First-principles data

1. monoclinic ordered Sn0.5Ge0.5Te (space group No. 6): RPA@r²SCAN ΔH_mix relative to GeTe (P3m1) and SnTe (P3m1) 9.877 meV per atom